DFT results

Formula	Case	Functional	Remark	Surface binding energy of the adsorbate, Eb (negative if bound) [eV]	ΔΔE_ads vs. clean surface (positive = weaker binding) [eV]
HCOOH on CH2CHCH2/Ru(0001) at a precoverage of 2.9 CH2CHCH2/nm²	1.02 nm² cell	rev-vdW-DF2	this method missed its lab check on clean surfaces	-0.79	0.05